1. RaGeSi₅N₈ in Pmn2₁, B replacing Si: derived from HSE06, and from the study of a defect (r2SCAN, against HSE06's band edges, with one trapped carrier's self-interaction removed) energy distance of the dopant acceptor level from the valence or conduction band edge, whichever is closer 1.77 eV
2. BaCu3O4 in Cmmm, (001) surface: r2SCAN+U+rVV10 (remark: may be polar) surface formation energy 1.06 J/m2
3. RaAg₂SiSe₄ in I222: r2SCAN+rVV10 B_0 39 GPa
4. In₄SbAsP₂ in C2: the study of doping limits (r2SCAN+rVV10, against HSE06's band edges) n-type doping limit below the conduction band minimum -0.85 eV, p-type doping limit relative to the valence band maximum -0.44 eV
5. LaLu(BO₃)₂ in P1̄: r2SCAN shear modulus 46 GPa, modulus of elasticity in tension 118 GPa
6. Nb₆PtCd intermetallic in Pm3̄: r2SCAN magnetic moment per atom 0.00 μB/atom
7. HfO₂ (hafnium dioxide) in P4₂/nmc, (101) surface plane: r2SCAN ionization potential 7.29 eV
8. KNbN2 in C2/c: r2SCAN+rVV10 E_f -0.93 eV/atom